| crystal | space group | system | functional | remark | result |
|---|---|---|---|---|---|
| Hg2ZnMgSeTe3 | Pmm2, no. 25 | - | DFT-HSE06 | - | electron band mass 0.09 m_e |
| Nb2TiN3 | P-6m2, no. 187 | (11-20) surface plane, d_slab = 8.7 Å | DFT-r2SCAN | - | DOS near EF (about ±0.2 eV) 0.540 states/eV per atom |
| SrCaY4S8 | R3m | - | DFT-HSE06 | - | unit-cell edge length a 8.122 Å; length of lattice vector c 20.27 Å |
| Hf2TeSeH2I2 | Pm, no. 6 | - | r²SCAN+D3(BJ) | - | calculated band gap Eg 1.76 eV |
| AuPd5 | Cmmm, no. 65 | (010) surface plane, d_slab = 11.7 Å | DFT-r2SCAN | - | average nearest-neighbour interatomic distance 2.768 Å; separation of the film's two opposite outermost atomic planes 9.844 Å; shortest interatomic distance 2.756 Å |
| Zn3HgS3Te | Cm, no. 8 | neutral vacant Hg site, 32-atom supercell | DFT-PBEsol | doubtful | cell spin magnetic moment 0.300 Bohr magnetons; max. atomic spin moment ms 0.048 Bohr magnetons |
| Li6AsSb | P-6m2, no. 187 | neutral vacant Li site (next to 3 Sb), 24-atom supercell | DFT-HSE06 | - | calculated largest gap near EF 0.503 eV; calculated highest occupied to lowest unoccupied eigenvalue gap 0.000 eV |
| ScPtNiGa | P-6m2 | (11-20) surface, 4.1 Å film | DFT-r2SCAN | - | specific surface energy 1.60 J m-2 |